Computed values

Crystal; Space group; Case; Method; Remark; Result
Mg5TiIr6; Immm; (001) surface, 13.0 Å film; r2SCAN; -; surface energy 1.8 J/m2
Cu2InGaTe4; I-42m; Cd substituting for In, 1 in 4; vdW-DF-C09; -; theoretical gap between filled and empty levels 0.000 eV
TaWGe; P-62m; (10-10) surface, 18.3 Å film; PBEsol; -; theoretical band gap 0.0 eV
LaSc2Rh9; C2/m; Ni substituting for Rh (12-fold site), 1 in 27; PBEsol; -; "lattice constant a 8.940 Å; lattice constant b 5.159 Å; lattice constant c 8.971 Å; mean distance from the doped site to its 12 nearest neighbours 2.781 Å; change in volume per atom -0.531 %"
KSrBr3; R-3, rhombohedral; -; MACE-MPA-0 (machine-learned potential); -; bulk modulus 14 GPa
(1 0 1) TiNi2Si3 surface; I4/mmm, tetragonal; slab thickness = 11.0 Å; r2SCAN; -; density of states within about 0.2 eV of the Fermi level 0.424 states/eV per atom
PtZnIn; -; (110) surface slab, ~11 Å thick, outermost In replaced by Sn; r2SCAN; -; density of states within about 0.2 eV of the Fermi level 0.396 states/eV per atom
(1 0 0) NbRu5 surface; Cmmm, orthorhombic; slab thickness = 3.8 Å; PET-OMat-S (machine-learned potential); -; surface energy 2.6 J/m2
SrNiSi2; R3m; (11-20) surface, 7.8 Å film; r2SCAN; -; surface energy 0.9 J/m2
SrAl; Cmcm, orthorhombic; neutral Al_Sr, Al-rich limit, 32-atom supercell; r2SCAN; -; formation energy -0.2 eV
(10-10) Mg5Bi surface; R32, rhombohedral; slab thickness = 9.6 Å; MACE-MPA-0 (machine-learned potential); -; surface energy 0.5 J/m2
ScAgGa; P63/mmc, hexagonal; Hf_Sc, on 1 of 12 sublattice sites; r2SCAN; -; "lattice constant a 4.466 Å; lattice constant c 6.379 Å; mean distance from the doped site to its 14 nearest neighbours 3.031 Å; change in volume per atom -0.330 %"
Y3NiAl3Ge2; P31m, trigonal; neutral V_Y, 27-atom supercell; PBEsol; -; density of states within about 0.4 eV of the Fermi level 0.409 states/eV per atom
Ti3Ru4Al; Pmmm, orthorhombic; Pt_Ru (next to 4 Al and 4 Ti), on 1 of 16 sublattice sites; vdW-DF3-opt2; doubtful: it includes the strain energy of another functional's geometry; substitution energy -0.8 eV
CoNi2Cu3Al6; Cmmm, orthorhombic; -; r2SCAN; -; "density of states within about 0.4 eV of the Fermi level 0.271 states/eV per atom; spin polarisation near the Fermi level -10.36 %; largest spin moment on one atom 0.776 μB"
ordered ReS0.5Se0.5Te; P-1, triclinic; -; r²SCAN+D3(BJ); -; "lattice constant a 6.775 Å; lattice constant b 6.812 Å; lattice constant c 6.990 Å; density 9.044 g/cm³; mean distance to the nearest neighbour 2.479 Å; mean spacing of the layers 6.519 Å"